## CaCN2 in R-3m, neutral N vacancy, N-rich
r²SCAN results
formation energy: 3.75 eV

## MgHg₂Cd₂Se₅ in I4̄m2, neutral Hg vacancy, under mercury-rich conditions
r²SCAN+rVV10 results
formation energy: 2.01 eV

## LiMnSc₄S₈ in Cm, neutral Li vacancy, under lithium-rich conditions
r²SCAN results
formation energy: 3.21 eV

## Li8TaNb7O24 in R3, neutral O vacancy, site 9b at 0.02 0.17 0.22, O-rich
r²SCAN results
formation energy: 6.32 eV

## SrV₁₃O₁₈ in P1, neutral O vacancy, Wyckoff position 1a at (0.04, 0.46, 0.68), O-rich limit
r²SCAN+U results
formation energy: 5.63 eV

## NiPdSi₂ in P2₁/m, neutral Si vacancy, Wyckoff 2e, x = 0.16, y = 0.25, z = 0.92, silicon-rich growth conditions
r²SCAN results
formation energy: 1.07 eV

## Ba₂NbWO₆ in Fm3̄m, neutral Ba vacancy, under barium-rich conditions
r²SCAN+U results
formation energy: 4.35 eV

## Mg₇NiO₈ in P4/mmm, neutral Ni vacancy, under nickel-rich conditions
r²SCAN+U results
formation energy: 3.92 eV

## SrPdF₄ in I4/mcm, neutral Pd vacancy, under palladium-rich conditions
r²SCAN results
formation energy: 2.68 eV

## Y2WO6 in P2/c, neutral Y vacancy, site 4g at 0.3 0.31 0.92, Y-rich
r²SCAN results
formation energy: 13.25 eV

## MgCd₄O₅ in I4̄, neutral Mg vacancy, under magnesium-rich conditions
r²SCAN results
formation energy: 9.31 eV

## YCu2Ge2 in I4/mmm, neutral Y vacancy, Y-rich
r²SCAN results
formation energy: 4.04 eV

## Zr2Ni2In in P4/mbm, neutral In vacancy, In-rich
r²SCAN results
remark: ends as Ni on In's site beside a vacancy of Ni
formation energy: 2.58 eV

## SrY2Si3O10 in P-1, neutral Sr vacancy, Sr-rich
r²SCAN results
formation energy: 11.06 eV

## Rb6PtSn in Amm2, neutral Sn vacancy, Sn-rich
r²SCAN results
remark: Another defect let the crystal relax to a form that is 6 meV per atom lower, so the crystal may be unstable, though in a metal so small a gain may come from the sampling of k-points
formation energy: 1.85 eV

## MgV2O4 in I41/a, neutral O vacancy, O-rich
r²SCAN+U results
formation energy: 6.25 eV